Computed values

* the reaction SiBr2I2* → SiBrI2* + Br* on Si-terminated tetragonal WSi2(112): rev-vdW-DF2 d(Si–Br) at the transition state for the bond being cleaved 3.33 Å, ν_imag of the transition state (magnitude, slab frozen) 22 cm⁻¹, net charge on the adsorbate at the saddle point (Bader partitioning) -1.01 e, ZPE(TS) − ZPE(reactant state) 0.00 eV